First-principles data

| formula | symmetry | case | theory | remark | result |
|---|---|---|---|---|---|
| AgCuF6 | P312 | V(F)^0, supercell size: 24 atoms | r2SCAN meta-GGA | - | mean radial shift ⟨Δr⟩ of the defect's first neighbours (negative if inward) 0.081 angstrom; maximum host-atom displacement 0.304 angstrom |
| VPdAu | I4mm | - | MACE-MPA-0 (machine-learned potential) | - | elastic constant C44 72.75 GPa; isotropic Poisson ratio (VRH) 0.334; speed of sound (longitudinal, polycrystalline) 4.051 km s⁻¹; polycrystalline shear wave velocity 2.023 km s⁻¹; θD from elastic constants 270.6 K |
| (010) ordered Cs0.5Rb0.5InO surface | Cm | 7.1 Å thin film | r2SCAN meta-GGA | doubtful: the cells may differ in a second way, such as a distortion that only some of them made, so their differences needn't come from the stated change | electron affinity χ 2.06 eV |
| Ru6IrAg | P4/mmm | Ru(Ag)^0, supercell size: 32 atoms | r²SCAN+SOC | - | density of electronic states g(E) within roughly 0.4 eV on either side of the Fermi level 1.088 states/eV per atom |
| B6C | R-3m | Zn substituting for B (next to 1 C), 1 in 48 | HSE06 hybrid DFT | - | ΔE_sub 4.41 eV |
| Mg3Cu8In | P3m1 | - | DFT (PBEsol) | - | density of electronic states g(E) within roughly 0.4 eV on either side of the Fermi level 0.361 states/eV per atom |
| L10 NbIr | - | Ag(Nb), 1 of 16 replaced | PBEsol+DMFT | - | largest local d moment surviving at long times in the paramagnet 0.263 μ_B; largest unscreened (instantaneous) d-shell local moment 1.718 μ_B |
| KGaH | C2/m | Ba(K), 1 of 24 replaced | vdW-DF2 | doubtful: it includes the strain energy of another functional's geometry | ΔE_sub -0.18 eV |
| Sb2S3 | - | ultrathin sheet | DFT (PBEsol) | - | length of lattice vector a 3.811 angstrom; b 11.62 angstrom; thickness d from the bottommost to the topmost atom 2.988 angstrom |
| Hf2Ta2NbC5 | I4/mmm | - | SevenNet-l3i5 (machine-learned potential) | - | mean atomic volume 11.8 Å³/atom |
| ordered Ta1.75Nb0.25N | P3m1 | V(Ta)^0 (site 2 of 7), relative to the pure elements, supercell of 48 atoms | HSE06 hybrid DFT | doubtful: it includes the strain energy of another functional's geometry | E_f 2.88 eV |
| (100) Ruddlesden-Popper Ba2ZrO4 surface | - | 6.3 Å thin film | DFT (PBEsol) | - | electron affinity χ 1.28 eV |